DFT results

With HSE06@PBE, we obtain for potassium hexafluoroarsenate(11-20) surface [R-3] (film thickness 3.7 Å) a calculated smallest direct gap of 8.378 eV.
Calculations on a (100) slab of potassium copper sulfide KCu3S2 [C2/m] (film thickness 19.8 Å) with DFT-PBEsol yield a mean distance to the nearest neighbour of 2.374 Å, a distance between the film's outermost nuclei of 19.30 Å and a shortest distance between two atoms of 2.102 Å.
With rigid-ion Morse (force field), we obtain for the barium strontium titanium oxide BaSr2Ti3O9 [P3m1] (remark: doubtful) a bulk modulus of 166 GPa.
With PET-OMAD-S (machine-learned potential), we obtain for the scandium indium nitride Sc3In2N5 [C2/m] (remark: without LO-TO splitting) a top optical phonon of 574 cm-1.
Calculations on the (100) surface of RhCo [Pmmn] (9.1 Å film) with DFT-r2SCAN yield a density of states within about 0.2 eV of the Fermi level of 0.843 states/eV per atom, a spin polarisation near the Fermi level of -45.01 % and a largest spin moment on one atom of 2.203 μB.
With DFT-r2SCAN, we obtain for substitutional B on the Si site (B_Si) (site 1 of 5) in SnSi5C6 [P3m1] (substituted fraction x = 1/15) a calculated widest gap near the Fermi level of 1.597 eV and a calculated gap between filled and empty levels of 0.000 eV.
Calculations on a neutral Se vacancy (site 2 of 3) in a sheet of Sb4SSe5 (20-atom cell) with TPSS yield an electron affinity of 4.53 eV.
Calculations on Mg5CdSSe2Te3 [Cm] with PET-OMAD-S (machine-learned potential) yield a shear modulus (Hill average) of 12.17 GPa, a Young's modulus (Hill average) of 33.21 GPa, a highest zone-centre vibration of the computed cell of 317.9 cm⁻¹ and an energy of mixing from Cd6SSe2Te3 and Mg6SSe2Te3 in the Cm structure of 21.28 meV/atom.